Calculated properties

With r2SCAN, we obtain for rhombohedral InKO2 [R3m] a length of lattice vector a of 3.296 angstrom, a lattice parameter c of 18.68 angstrom, a calculated density of 5.271 g/cm3 and an average nearest-neighbor distance ⟨d_NN⟩ of 2.340 angstrom.
With r2SCAN, we obtain for In4GaSb5 [I-4] a length of lattice vector a of 10.23 angstrom, a lattice parameter c of 6.473 angstrom, a calculated density of 5.583 g/cm3 and an average nearest-neighbor distance ⟨d_NN⟩ of 2.750 angstrom.
With r2SCAN, we obtain for cubic Ba2O6SSr [Fm-3m] (external pressure of 3 GPa) a length of lattice vector a of 8.122 angstrom, a calculated density of 6.078 g/cm3, an average nearest-neighbor distance ⟨d_NN⟩ of 1.997 angstrom, a shortest Sr–neighbor distance in the first coordination shell of 2.373 angstrom, a distance from strontium to the furthest atom in its first coordination sphere of 2.373 angstrom and a change in cell volume of -2.225 %.
With r2SCAN, we obtain for trigonal Co5Pd [P-3m1] a length of lattice vector a of 2.551 angstrom, a lattice parameter c of 12.38 angstrom, a calculated density of 9.547 g/cm3, an average nearest-neighbor distance ⟨d_NN⟩ of 2.478 angstrom, a shortest Co–neighbor distance in the first coordination shell of 2.455 angstrom and a distance from cobalt to the furthest atom in its first coordination sphere of 2.658 angstrom.